Compound & Symmetry & System & Functional & Remark & Total spin magnetic moment of the cell [Bohr magnetons] & Maximum local spin moment [Bohr magnetons] \\
\hline
Mg$_2$CaS$_3$ & Immm, no. 71 & neutral Mg vacancy, supercell size: 30 atoms & DFT (PBEsol) & doubtful & 0.442 & 0.067 \\
delafossite GaCuO$_2$ & R$\bar{3}$m, no. 166 & Re substituting for Ga, 7.69% Re-doped & r²SCAN+D3(BJ)-ATM & doubtful: the moment doesn't fit the electron count, so bands are partly filled on this k-mesh & 2.518 & 1.472 \\